Computed values

Task: estimate the r2SCAN result for Ti2O3F2(001) (space group Cmmm, #65) (remark: may be polar).
Answer: γ_surf 1.84 J/m²